Calculated properties

Q: What does HSE06 hybrid DFT give for a regular Si-Si bond with added OH near the interface of SiO2 on Si0.75Ge0.25(001) strained to Si (d_int = 1.6 Å (in Si0.75Ge0.25, from interface #1)) (remark: one site in one model; shallow levels aren't counted; a lower structure may be missing)?
A: The charge state stable throughout the band gap of Si0.75Ge0.25 is 1 e.